[HSE06] V_In near the Al2O3/In0.5Ga0.5As(110) interface, 7.0 Å into In0.5Ga0.5As from interface 2, lower (110) face of In0.5Ga0.5As against Al2O3, site bonded to 4 As (remark: one site in one model; one charge is only metastable; this method missed its lab check; includes rebonding): vertical level above valence band of In0.5Ga0.5As (charge -2 to -3) = 0.92 eV, relaxation energy after the vertical transition (charge -2 to -3) = 0.38 eV, vertical level above valence band of In0.5Ga0.5As (charge -3 to -2) = 0.37 eV, relaxation energy after the vertical transition (charge -3 to -2) = 0.17 eV, mass-weighted displacement ΔQ between the charge states (-2/-3) = 7.2 amu^½ Å